hybrid DFT (HSE06) predicts that the (011) surface of BPS4 [I222] (ending in S over S and BP, from the bulk band edges) has an electron affinity of 3.47 eV. r2SCAN+rVV10 with HSE06 band edges predicts that Va_{H} in C10H6N2O4 [P-1] (atomic position 2i: 0.07, 0.11, 0.45) has a zero phonon line (electron capture at charge +1) of 2.09 eV, a relaxation energy (electron capture at charge +1) of 0.21 eV, a mean phonon energy (electron capture at charge +1) of 125 meV, a classical barrier to nonradiative capture (electron capture at charge +1) of 4.11 eV, an emission peak if radiative (electron capture at charge +1) of 1.88 eV and an emission width at 300 K (electron capture at charge +1) of 0.39 eV. DD-RSH-CAM gives interstitial H in Sr3GeO5 [P4/ncc] a transition level above valence band (+1/-1) of 4.90 eV and a transition level below conduction band (+1/-1) of 1.41 eV. DFT (r2SCAN) predicts that Cu hopping between interstitial positions in HfO2 [P21/c] (monoclinic, charge state +1) has a migration barrier (within the (1 0 0) plane) of 1.86 eV and a upper bound on the migration barrier (in all three dimensions) of 2.55 eV.